Computed values

1. V3MnPd12 (P4/mmm): DFT-r2SCAN log-log slope of magnetic moment versus volume 1.17, bulk modulus −V(∂P/∂V) 176 GPa
2. ytterbium oxysulfide (P-3m1): DFT-r2SCAN log-log slope of magnetic moment versus volume -0.15, bulk modulus −V(∂P/∂V) 127 GPa
3. Fe9Ge (C2/m): DFT-r2SCAN log-log slope of magnetic moment versus volume 0.63, bulk modulus −V(∂P/∂V) 172 GPa
4. CrNiAs2 (Pnnm): DFT-r2SCAN log-log slope of magnetic moment versus volume 1.25, bulk modulus −V(∂P/∂V) 105 GPa
5. TiVAl (C2/m): DFT-r2SCAN log-log slope of magnetic moment versus volume 1.38, bulk modulus −V(∂P/∂V) 120 GPa
6. Ho6FeSb2 (P-62m): r²SCAN+rVV10 (remark: 4f moments left out) log-log slope of magnetic moment versus volume -0.07, bulk modulus −V(∂P/∂V) 65.3 GPa
7. Sc3CrC3 (Cmcm): DFT-r2SCAN log-log slope of magnetic moment versus volume 0.72, bulk modulus −V(∂P/∂V) 149 GPa
8. Ba2IrGa2 (R-3m): r²SCAN+rVV10 log-log slope of magnetic moment versus volume 1.14, bulk modulus −V(∂P/∂V) 22.5 GPa
9. CaCo2Ga (R-3m): DFT-r2SCAN log-log slope of magnetic moment versus volume 0.65, bulk modulus −V(∂P/∂V) 71.8 GPa
10. Zr5CoSb3 (P63/mcm): DFT-r2SCAN log-log slope of magnetic moment versus volume 1.40, bulk modulus −V(∂P/∂V) 122 GPa
11. Cr2Se3 (C2/m): DFT-r2SCAN log-log slope of magnetic moment versus volume 0.46, bulk modulus −V(∂P/∂V) 71.5 GPa
12. Ti2NbMo (F-43m): DFT-r2SCAN log-log slope of magnetic moment versus volume 1.20, bulk modulus −V(∂P/∂V) 160 GPa